We ran ωB97M-V//ωB97X-D3(BJ) on the gas-phase bond fission of GeH$_{2}$(OH)$_{2}$ yielding GeH(OH)$_{2}$ + H (remark: not checked against measurements) and found that its ΔE$_{diss}$(0 K) is 3.46 eV.
When free-standing monolayer 1H-WS2 with one W vacancy (in a periodic sheet of 80 atoms) is calculated with r2SCAN+rVV10, the HOMO energy relative to the vacuum level is -5.85 eV and the lowest unoccupied molecular orbital (LUMO) energy with respect to vacuum is -5.22 eV.
When CoSi$_{2}$ (cobalt disilicide) (space group Fm-3m, No. 225) (CaF2-type, under uniaxial tensile stress along [100]) is calculated with r2SCAN meta-GGA (remark: run without spin, though a magnetic state lies lower at the highest stress; past the first instability in r2SCAN), the volume change at 60% tensile strain is 29.3 %, the volume change at 62.5% tensile strain is 31.0 % and the volume change at 65% tensile strain is 32.6 %.
When the reaction Ru(chd)(CO)3 → Ru(chd)(CO)2* + CO (Ru(chd)(CO)3 = tricarbonyl(1,3-cyclohexadiene)ruthenium) at a full inhibitor layer of (dimethylamino)trimethylsilane (bound by SiMe3(NMe2) + H* → SiC3H9* + C2H7N; 2.8 per nm²) on amorphous SiO2 with 4.1 OH per nm² (1.45 nm² cell) is calculated with optB88-vdW//r2SCAN+rVV10 (remark: not checked against measurements; a product has no bond to the surface, and might desorb; one patch of a glass that a learned potential made; the slab has a lower form), the reaction energy between isolated reactants and isolated products is 1.23 eV.
We ran DFT (PBEsol) on Ca-doped polar orthorhombic HfO$_{2}$ (Pca2₁) with Ca on 3.12% of cation sites and charge-compensating vacancies on 1.56% of O sites (+2% biaxially strained (111) film, disorder represented by a single Hf$_{31}$CaO$_{63}$ SQS, concerted polarization flip via Pbcm as the oxygens pass between cations from one side of their plane to the other) (remark: not checked against measurements) and found that its barrier height for polarization switching is 167.4 meV per formula unit, its energy difference between the reversed and initial states at fixed dopant positions is -1.5 meV per formula unit and its spontaneous polarization P$_{s}$ (half the switched charge along c) is 69.6 μC cm⁻².
We ran r2SCAN+rVV10 on EtOH adsorbed on hydroxylated monoclinic HfO2(001), with 7.6 bridging OH per nm² (coverage 0.95 per nm², intact) and found that its distortion energy of the surface on adsorption is 0.35 eV, its ΔE$_{def}$ of the adsorbate is 0.05 eV, its interaction energy of the strained adsorbate and surface in the distortion/interaction analysis is -1.62 eV and its nonlocal vdW term of the adsorption energy is -0.29 eV.
When breakdown of MoO(CH$_{3}$) already adsorbed on molybdenum (110) into MoO* and CH$_{3}$* is calculated with r2SCAN+rVV10//rev-vdW-DF2 (remark: this method puts whole depositions too far uphill), the reaction energy relative to isolated adsorbed species, without coadsorbate interactions is 0.03 eV.
We ran ωB97M-V/SMD//B3LYP-D4 with no outer waters and a literature proton hydration energy on the ligand exchange reaction [PtCl5(OH)]²⁻ + Cl⁻ + H⁺ → [PtCl6]²⁻ + H2O in water (remark: not checked against measurements, and ωB97M-V/SMD's mean absolute error on binding constants is 8.1 log units) and found that its logarithm of the equilibrium constant (log_10 K) at 25 °C is 11.2 and its standard Gibbs free energy of reaction at 25 °C is -64.2 kJ/mol.
We ran LAK on r2SCAN geometries on the F-43m InP host with silicon incorporated at 1.56% of the phosphorus lattice positions (3.1×10²⁰ cm⁻³) (periodic impurity array (q = 0), undoped r2SCAN+rVV10 latt. params., w/o SOC) (remark: not checked against measurements) and found that its penetration of the Fermi level into the valence band is 0.093 eV and its Fermi level position below the conduction band minimum is 1.616 eV.
We ran RPBE//rev-vdW-DF2 on Ta(NH$_{3}$)I$_{4}$* dissociation into TaI$_{4}$* + NH$_{3}$* on the nitrogen-terminated (10-11) surface of ε-TaN and found that its intrinsic activation energy of the surface step, from the adsorbed reactant is 0.41 eV.
When the reaction Ru(tmm)(CO)3 → Ru(tmm)(CO)2* + CO* (Ru(tmm)(CO)3 = tricarbonyl(trimethylenemethane)ruthenium) at a full inhibitor layer of iodoethane (bound by EtI → C2H5* + I*; 2.7 per nm²) on clean Cu(111) (surface cell area 1.48 nm²) is calculated with optB88-vdW//r2SCAN+rVV10 (remark: not checked against measurements), the reaction energy before product desorption, relative to the separated reactants is 0.12 eV.
When HNMe2 adsorbed on bare NiSi(010), in the setting Pnma, whose b is the shortest axis (not dissociated, surface concentration 0.89E14 cm-2) is calculated with r2SCAN+rVV10 (remark: the thin slab distorts; the surface is metastable, as it has a lower form), the net atoms-in-molecules (Bader) charge on the adsorbate is -0.06 e and the change in work function on adsorption (ΔΦ) is -1.05 eV.
We ran DFT-LDA on perovskite-type CaZrO$_{3}$ ((110) epilayer with 0% biaxial strain, sp. gr. P-1) (remark: not checked against measurements) and found that its total-energy difference (strained minus stress-free cell) is 11.6 meV per formula unit and its average in-plane stress (tensile positive) is -0.3 GPa.
We ran r2SCAN on r2SCAN+rVV10 geometries on a C atom (bonded to 3 H and Sn) of gaseous tris(dimethylamido)(methyl)tin (SnMe(NMe2)3) (isolated, in vacuum) and found that its ground-state Bader charge of C is -0.38 e and its Bader atomic charge q(C) in the core-hole final state, hole charge counted is -1.22 e.
We ran ωB97X-D3(BJ) on gaseous PI2⁺ (singlet, cation of: phosphorus diiodide) and found that its zero-point energy is 0.062 eV.
When the gas-phase reaction Y(NMe2)3 → Y(NMe2)2 + NMe2 is calculated with a collision-limit estimate on CCSD(T)//PBE0-D3(BJ) (remark: not checked against measurements), the log10 of an upper bound on the high-pressure rate constant in s⁻¹ at 200 °C is -18.8, the log10 of an upper bound on the high-pressure rate constant in s⁻¹ at 300 °C is -12.1 and the log10 of an upper bound on the high-pressure rate constant in s⁻¹ at 400 °C is -7.4.
When a Zn atom (neighbours O at 1.91, 1.94 and 1.95 Å; nearest metal Ga at 3.03 Å; 2.52 Å from the defect) at an O vacancy holding one H (charge 0; as H on metal; the missing O was bonded to 1 In and 2 Zn; nearest metals Zn at 1.8 Å, In at 2.2 Å, Zn at 2.5 Å, Zn at 2.8 Å and Zn at 3.0 Å) in a-InGaZnO (In:Ga:Zn = 1:3:6) is calculated with HSE06 on r2SCAN geometries (remark: not checked against measurements; a learned potential made the glass; it may ionize in a larger cell; the isotropic part lacks core polarization; this form is never the stable one in HSE06), the isotropic HFCC of ⁶⁷Zn is 131 MHz, the smallest-magnitude principal value of the ⁶⁷Zn hyperfine tensor is 124 MHz, the zinc-67 principal hyperfine parameter A of intermediate magnitude is 126 MHz and the largest-magnitude principal value of the ⁶⁷Zn hyperfine tensor is 143 MHz.
We ran harmonic transition-state theory on RPBE//rev-vdW-DF2 on the reaction CH3CCHC(CH3)O* → CH3CCHCCH3* + O* on Al/Ir-terminated IrAl(110) and found that its log10 of the forward rate constant in s⁻¹ at 200 °C is 6.3, its log10 of the forward rate constant in s⁻¹ at 300 °C is 7.4, its log10 of the forward rate constant in s⁻¹ at 400 °C is 8.2 and its log₁₀(k_−1/s⁻¹), reverse step, per site with θ = 1 for each reacting adsorbate, T = 300 °C is 2.3.
We ran rev-vdW-DF2 on the F_Se + V_Se pair on opposite faces of a free-standing 2H-WSe$_{2}$ monolayer (remark: a lower bound, as the guest's own compounds aren't counted; not checked against measurements) and found that its formation energy of the neutral defect under W-rich conditions, with μ_F referenced to F$_{2}$ gas is 0.46 eV and its formation energy of the neutral defect under Se-rich conditions, with μ_F referenced to F$_{2}$ gas is 1.94 eV.
We ran PBE0-D3(BJ) on gaseous CI2 and found that its permanent electric dipole moment is 1.16 D, its orbital energy of the HOMO is -6.89 eV, its calculated energy difference between the LUMO and the HOMO is 3.42 eV, its E$_{ZPE}$ is 7.5 kJ/mol, its standard molar entropy at 298 K is 304 J/(mol K) and its strongest infrared absorption peak, harmonic wavenumber is 642 1/cm.
When gaseous MoOI2 is calculated with r2SCAN-D4//PBE0-D3(BJ), the energy of the broken-symmetry singlet relative to the triplet is 16.5 kJ/mol.
We ran r2SCAN+rVV10//rev-vdW-DF2 on solid C3H9NOSi (SMILES CC(C)=NO[SiH3]) (molecular crystal, space group P21/c, Z = 4 in the primitive cell) (remark: the same calculation in rev-vdW-DF2 missed its lab check on differences between like compounds; melting and decomposition are ignored) and found that its log10 vapour pressure (Pa) at -75 °C is -0.8, its log10 vapour pressure (Pa) at -25 °C is 2.5, its log10 vapour pressure (Pa) at 25 °C is 4.7 and its temperature giving 1 Torr saturation vapor pressure over the solid is 240 K.
When GaAs (gallium monoarsenide) (space group F-43m, No. 216) (uniaxial strain ⊥ (100), zero transverse strain) is calculated with r2SCAN meta-GGA, the bond distance r_Ga–As (bond with the largest elongation, ε$_{tensile}$ = 15%) is 2.584 Å, the bond distance r_Ga–As (bond with the largest elongation, ε$_{tensile}$ = 18%) is 2.611 Å, the bond distance r_Ga–As (bond with the largest elongation, ε$_{tensile}$ = 21%) is 2.638 Å, the bond distance r_Ga–As (bond with the largest elongation, ε$_{tensile}$ = 24%) is 2.666 Å, the bond distance r_Ga–As (bond with the largest elongation, ε$_{tensile}$ = 27%) is 2.694 Å and the bond distance r_Ga–As (bond with the largest elongation, ε$_{tensile}$ = 30%) is 2.723 Å.
We ran HSE06 on r2SCAN geometries on an O atom (bonded to 4 In; 3.16 Å from the defect) at interstitial H (charge +1; as a hydroxyl; nearest metals In at 2.5 Å, In at 2.6 Å, In at 2.7 Å, In at 2.9 Å and In at 3.0 Å) in In-Zn-O in the amorphous phase (In:Zn at. ratio 5:1) (remark: such values missed their lab check; a learned potential made the glass; the sign means little, as η is near 1) and found that its ¹⁷O quadrupolar coupling constant C_Q is -3.58 MHz.
When an O atom (bonded to 2 In and 1 Ga at 1.80 to 2.31 Å) in amorphous InGaZnO4 (cooled at 3 K/ps) (defect-free, quenched sample 1) is calculated with r2SCAN meta-GGA (remark: such values missed their lab check; a learned potential made the glass), the ¹⁷O quadrupolar coupling constant C_Q is 3.61 MHz and the EFG asymmetry parameter η is 0.44.
When Ta on Si's site in TaSi2 (space group P6222) is calculated with RPBE + dilute-defect thermodynamics with r2SCAN vibrations (remark: not checked against measurements), the log10 c$_{eq}$ (per lattice site) at 400 °C, stoichiometric composition is -21.5, the log10 of the equilibrium defect concentration per lattice site at 400 °C with 0.2 at.% excess Si is -37.3 and the log10 of the equilibrium defect concentration per lattice site at 400 °C with 0.2 at.% excess Ta is -2.7.
We ran r2SCAN+rVV10 on H$_{2}$O on a suspended single layer of MoS$_{2}$ (not dissociated, surface concentration 0.72E14 cm-2) (remark: not checked against measurements) and found that its E$_{ads}$ (negative for stable adsorption) is -0.14 eV.
When the band of the symmetric C-H stretch of CH3 bonded to C (one mode per cell) at the reacting site after the step EtSH → SEt* + H* (EtSH dissociates at a bond to H) on bare Ru(0001) (1.0 nm² cell) is calculated with rev-vdW-DF2 (remark: not checked against measurements; the product may have lower forms), the IR band intensity per simulation cell (electric field along the surface normal) is 3.5 km/mol.
We ran r2SCAN meta-GGA on Rh on Ta's site in amorphous Ta50N32O18 (mean over sites) (remark: not checked against measurements; a learned potential made the glass; some hops end in hardly any well; sites were chosen for an easy hop of the host's atom) and found that its migration barrier into a neighboring Ta vacancy is 2.08 eV.
We ran RPBE on rescaled rev-vdW-DF2 geometries on Sn in place of one Rh atom 5.2 Å below the Rh(110) surface (remark: the same calculation in rev-vdW-DF2 missed its lab check on pure metals; run without spin, though it may be magnetic) and found that its formation energy of substitutional Sn on the Rh site (relative to bulk solid α-Sn and Rh) is -0.51 eV.
When the reaction AlI* + H* → Al* + HI* on Al-terminated θ-CuAl2(001) is calculated with optB88-vdW//rev-vdW-DF2 (remark: this method puts whole depositions too far uphill), the reaction energy relative to isolated adsorbed species, without coadsorbate interactions is 1.33 eV.
When an adatom of Au on free-standing pentagonal monolayer PdS$_{2}$ is calculated with HSE06 hybrid DFT (remark: such values missed their lab check), the trap level E$_{t}$ − E$_{v}$ (+1/0) is 0.66 eV, the trap depth E$_{c}$ − E$_{t}$ (+1/0) is 1.53 eV, the vacuum-aligned ε(+1/0) is -5.55 eV, the trap level E$_{t}$ − E$_{v}$ (0/-1) is 1.49 eV, the trap depth E$_{c}$ − E$_{t}$ (0/-1) is 0.70 eV and the vacuum-aligned ε(0/-1) is -4.72 eV.